Q: What does GGA-PBEsol give for Zn5SSe3Te (R3m)?
A: The lowest optical-branch frequency at the BZ center (negative for an imaginary mode) is 33.44 cm^-1, the directionally averaged lattice thermal conductivity κ_L at 300 K is 9.954 W/(m·K), the κ_ph(300 K) perpendicular to the c axis is 10.96 W/(m·K) and the directionally averaged lattice thermal conductivity at 300 K without isotope scattering is 10.35 W/(m·K).

Q: What does GGA-PBEsol give for Ru2YP2 (I4/mmm) (under +1.12% shear between [100] and [001])?
A: The lowest optical-branch frequency at the BZ center (negative for an imaginary mode) is 114.6 cm^-1.

Task: estimate the rVV10 result for GaIn3Se3S (Cm) (uniaxially strained by +1% along [001]).
Answer: lowest optical-branch frequency at the BZ center (negative for an imaginary mode) 41.18 cm^-1

Q: What does DFT-LDA give for AlZnCuTi (Pmmm)?
A: The lowest optical-branch frequency at the BZ center (negative for an imaginary mode) is 152.2 cm^-1.

Q: What does SevenNet-l3i5 (machine-learned potential) give for Ba2CuO2F2 (I4/mmm) (+1.8% shear strain between [110] and [001])?
A: The lowest optical-branch frequency at the BZ center (negative for an imaginary mode) is 81.62 cm^-1.

Q: What does BEEF-vdW give for KLaSe2 (P63/mmc)?
A: The lowest optical-branch frequency at the BZ center (negative for an imaginary mode) is 41.63 cm^-1.

Task: estimate the GGA-PBEsol result for TiRh4Pt (F-43m).
Answer: lowest optical-branch frequency at the BZ center (negative for an imaginary mode) -133.0 cm^-1

Task: estimate the PET-OMat-S (machine-learned potential) result for TiCo4Al3 (I4/mmm).
Answer: lowest optical-branch frequency at the BZ center (negative for an imaginary mode) 191.9 cm^-1